Simulation summary

According to HSE06 ΔSCF, a Si atom (bonded to 3 O at 1.60 to 1.72 Å and 1 N at 1.73 Å; 1.5 Å from the defect's centre; 1.0 Å into the amorphous SiO2 from the interface at the N face (000-1) of GaN) at an O vacancy (charge +2; 1.7 Å into the amorphous SiO2 from the interface at the N face (000-1) of GaN) in a stack of GaN with SiO2 films on its polar faces (remark: atoms' shifts narrowly missed their lab check; one small model of the interface; atoms move off their sites; the frozen core made Si's shifts 12% too large in test molecules) has a Si 2p BE shift (reference: mean peak position inside the amorphous SiO2, defect absent) of 1.41 eV.
According to HSE06 ΔSCF, a Si atom (bonded to 3 C at 1.83 to 1.88 Å; 3.5 Å from the defect's centre; 0.9 Å into the 4H-SiC from the interface at the Si face (0001) of 4H-SiC) at a C dangling bond (backed by three Si, a C adatom over a second-layer C) with N in place of the C (charge -1; spin moment 1 μB; 0.3 Å into the amorphous SiO2 from the interface at the Si face (0001) of 4H-SiC) in a stack of SiO2 on the (0001) and (000-1) surfaces of 4H-SiC (remark: atoms' shifts narrowly missed their lab check; one small model of the interface; the mean of any spin-split line; its carriers may lie in a trap of the stack's own; atoms move off their sites; the frozen core made Si's shifts 12% too large in test molecules) has a Si 2p binding energy shift with respect to the average in the interior of defect-free 4H-SiC of -0.89 eV.
At the PBEsol ΔSCF on r²SCAN geometries level, the titanium-fluorine pair (Ti_Si–F_C) in 4H-SiC (4H polytype, charge -1, on the C site with 4 Si at 1.89 Å and the Si site with 4 C at 1.89 to 1.90 Å, atom: Si with 1 F at 1.60 Å and 3 C at 1.83 to 1.84 Å, 1.6 Å from the defect) (remark: such values missed their lab check; the frozen core may make Si's shifts 10 to 20% too large) shows a ΔEB(Si 2p) relative to the same site in the perfect lattice of 0.44 eV and a Si 2p binding energy minus its site-averaged value in the defect-free lattice of 0.42 eV.
According to HSE06 ΔSCF, a Si atom (bonded to 3 O at 1.63 to 1.65 Å and 1 Si at 2.47 Å; 1.4 Å from the defect's centre; 5.9 Å into the amorphous SiO2 from the other interface) at an O vacancy (charge 0; 5.6 Å into the amorphous SiO2 from the interface) in a stack of Si0.5Ge0.5(001)/SiO2 heterostructure with the Si0.5Ge0.5 epitaxially strained to Si (remark: atoms' shifts narrowly missed their lab check; one small model of the interface; the alloy is an ordered stand-in; the frozen core made Si's shifts 12% too large in test molecules; includes this model's interface dipole) has an EB(Si 2p) − ⟨EB⟩(Si 2p inside defect-free Si0.5Ge0.5) of 3.59 eV.
At the PBEsol ΔSCF on r²SCAN geometries level, the silicon-carbon pair (Si_B–C_N) in c-BN (charge 0, atom: Si with 1 C at 1.69 Å and 3 N at 1.70 Å, part of the defect) (remark: such values missed their lab check; the frozen core may make Si's shifts 10 to 20% too large) shows a Si 2p binding energy minus that of silicon substituting for boron in charge state +1 of -1.79 eV.
At the PBEsol ΔSCF on r²SCAN geometries level, a vacancy of O next to interstitial H in ZrSiO4 (space group I41/amd) (charge -3, atom: Si with 3 O at 1.74 to 1.77 Å and 1 H at 1.76 Å, 1.3 Å from the defect) (remark: such values missed their lab check; the frozen core may make Si's shifts 10 to 20% too large) shows a Si 2p binding energy shift with respect to the pristine bulk of -2.69 eV.
According to r²SCAN ΔSCF on HSE06 geometries, a Si atom (bonded to 3 O at 1.62 to 1.69 Å and 1 Si at 2.38 Å; 1.3 Å from the defect's centre; 1.1 Å into the amorphous SiO2 from the SiO2/HfO2 interface nearest the channel's upper face) at an O vacancy (charge 0; 2.1 Å into the amorphous SiO2 from the SiO2/HfO2 interface nearest the channel's upper face) in a stack of HfO2/SiO2/Si(001) (remark: atoms' shifts narrowly missed their lab check; one small model of the interface; the frozen core made Si's shifts 12% too large in test molecules) has a XPS binding-energy shift of Si 2p from the same atom's defect-free value of -0.72 eV.
At the PBEsol ΔSCF on HSE06 geometries level, a Si atom (bonded to 4 Si at 2.36 to 2.51 Å; 4.2 Å from the defect's centre; 8.1 Å into the Si from the other interface) at interstitial H (charge -1; 8.1 Å into the Si from the interface) in a stack of Si3N4 on Si(001) (remark: atoms' shifts narrowly missed their lab check; one small model of the interface; the frozen core made Si's shifts 12% too large in test molecules) shows a silicon 2p core-electron binding energy relative to its average inside the Si with the defect absent of -0.62 eV, an initial-state Si 2p CLS vs. the mean line of the defect-free Si interior of -0.52 eV and a final-state contribution to the Si 2p core-level shift relative to the mean line inside defect-free Si of -0.10 eV.
At the r²SCAN ΔSCF on HSE06 geometries level, a Si atom (bonded to 2 O at 1.64 to 1.65 Å and 2 Si at 2.28 to 2.32 Å; bonded to the added O; 1.2 Å into the Si from the interface) at interstitial O (charge 0; 0.5 Å into the Si from the interface) in a stack of Si4O5N2/Si(001) stack (remark: atoms' shifts narrowly missed their lab check; one small model of the interface; the frozen core made Si's shifts 12% too large in test molecules) shows a silicon 2p core-electron binding energy relative to its average inside the Si with the defect absent of 1.44 eV.
At the r²SCAN ΔSCF on HSE06 geometries level, a Si atom (bonded to 3 O at 1.62 to 1.63 Å and 1 Si at 2.60 Å; 1.3 Å from the defect's centre; 3.5 Å into the amorphous SiO2 from the interface) at an O vacancy (charge 0; 3.4 Å into the amorphous SiO2 from the interface) in a stack of m-phase HfO2(001) on an amorphous SiO2 layer (remark: atoms' shifts narrowly missed their lab check; one small model of the interface; the frozen core made Si's shifts 12% too large in test molecules) shows a Si 2p BE shift (reference: mean peak position inside the amorphous SiO2, defect absent) of -0.59 eV.
According to r²SCAN ΔSCF on HSE06 geometries, a Si atom (bonded to 1 H at 1.43 Å and 3 O at 1.60 to 1.64 Å; bonded to the added H; 3.0 Å into the amorphous SiO2 from the interface) at interstitial H (charge -1; 2.5 Å into the amorphous SiO2 from the interface) in a stack of amorphous SiO2 capped with amorphous Hf0.5Zr0.5O2 (remark: atoms' shifts narrowly missed their lab check; one small model of the interface; the frozen core made Si's shifts 12% too large in test molecules; not converged with the cell's size) has a XPS binding-energy shift of Si 2p from the same atom's defect-free value of -0.98 eV.
According to r²SCAN ΔSCF on HSE06 geometries, a Si atom (bonded to 4 C at 1.86 to 1.91 Å; 3.6 Å from the defect's centre; 3.3 Å into the 4H-SiC from the interface at the Si face (0001) of 4H-SiC) at interstitial H (charge -1; 5.2 Å into the 4H-SiC from the interface at the Si face (0001) of 4H-SiC) in a stack of heterostructure of Al2O3 on 4H-SiC with (0001) substrate orientation (remark: atoms' shifts narrowly missed their lab check; one small model of the interface; the frozen core made Si's shifts 12% too large in test molecules) has a XPS binding-energy shift of Si 2p from the same atom's defect-free value of -0.41 eV.
At the PBEsol ΔSCF on HSE06 geometries level, a Si atom (bonded to 2 O at 1.61 to 1.62 Å, 1 Cl at 2.04 Å and 1 Si at 2.36 Å; bonded to the added Cl; 0.8 Å into the Si from the interface) at a regular Si-Si bond with added Cl (charge 0; spin moment 1 μB; 1.0 Å into the Si from the interface) in a stack of SiO2 film on the Si(001) substrate in model 2 (remark: atoms' shifts narrowly missed their lab check; one small model of the interface; the mean of any spin-split line; the named bond stays whole, and another breaks; the frozen core made Si's shifts 12% too large in test molecules) shows a XPS binding-energy shift of Si 2p from the same atom's defect-free value of 0.65 eV.
According to HSE06 ΔSCF, a Si atom (bonded to 3 O at 1.61 to 1.64 Å and 1 Si at 2.44 Å; 1.4 Å from the defect's centre; 4.3 Å into the amorphous SiO2 from the interface) at an O vacancy (charge 0; 4.8 Å into the amorphous SiO2 from the interface) in a stack of amorphous SiO2 capped with amorphous Al2O3 (remark: atoms' shifts narrowly missed their lab check; one small model of the interface; the frozen core made Si's shifts 12% too large in test molecules) has a Si 2p BE shift (reference: mean peak position inside the amorphous SiO2, defect absent) of -0.71 eV.
According to HSE06 ΔSCF, a Si atom (bonded to 1 O at 1.65 Å, 2 N at 1.72 to 1.73 Å and 1 Si at 2.30 Å; 1.4 Å from the defect's centre; 1.2 Å into the amorphous Si3N4 from the interface) at an O vacancy (charge 0; 0.2 Å into the amorphous SiO2 from the interface) in a stack of SiO2 on Si3N4 (remark: atoms' shifts narrowly missed their lab check; one small model of the interface; the frozen core made Si's shifts 12% too large in test molecules) has a Si 2p BE shift (reference: mean peak position inside the amorphous Si3N4, defect absent) of -0.36 eV.
According to r²SCAN ΔSCF, a Si atom (bonded to 2 O at 1.63 to 1.70 Å and 2 N at 1.64 to 1.76 Å; bonded to the added N; 2.1 Å into the amorphous SiO2 from the electrode's outer plane) at N on O's site (1.9 Å into the amorphous SiO2 from the electrode's outer plane) in a stack of TiN(001)/a-SiO2/TiN(001) stack with 1.7 extra O atoms per nm² (remark: atoms' shifts narrowly missed their lab check; one small model of the interface; the shift's zero is unsure by a few tenths of an eV; the frozen core made Si's shifts 12% too large in test molecules) has a Si 2p CLS vs. the mean BE 3–5.5 Å from the metal in defect-free a-SiO2 of -1.55 eV.